DFT results

| crystal | space group | case | theory | remark | result |
|---|---|---|---|---|---|
| monoclinic La₃LuO₆ | Pm, No. 6 | V_La⁰ (site 2 of 3), cell size N_atoms = 30 | DD-r²SCANH | - | theoretical highest occupied to lowest unoccupied eigenvalue gap 2.649 eV; largest atomic spin magnetic moment 0.700 μB |
| hexagonal ZrPtAl | P6̄2m, No. 189 | - | HSE06 | doubtful: the cells may differ in a second way, such as a distortion that only some of them made, so their differences needn't come from the stated change | density of states N(E) averaged over approximately E_F ± 0.4 eV 0.502 states/eV per atom |
| (101̄0)-oriented hexagonal Hf₆Sn₂Ge surface | P6̄2m, No. 189 | 19.6 Å slab | HSE06 | - | electron work function 3.98 eV |
| monoclinic BaPdO₃ | C2/m, No. 12 | - | r²SCAN+D3(BJ) | - | heat of formation -1.67 eV atom⁻¹ |
| hexagonal YNi₂Ge | P6₃/mmc, No. 194 | - | r2SCAN | - | volume 16.2 Å³/atom |
| monoclinic Fe₄B₃ | C2/c, No. 15 | - | LDA | - | density of states N(E) averaged over approximately E_F ± 0.4 eV 0.635 states/eV per atom; spin polarization near E_F -32.96 %; largest atomic spin magnetic moment 1.859 μB |
| RbScS₂ | - | (112̄0)-oriented film, thickness ~10 Å, Na replacing the outermost Rb atoms | HSE06 | - | theoretical minimum direct energy gap 2.567 eV |
| monoclinic Mg₈LaZn₄ | C2/m, No. 12 | Li_Mg (12-fold site), 1 out of 16 | HSE06 | doubtful | density of states N(E) averaged over approximately E_F ± 0.4 eV 0.295 states/eV per atom |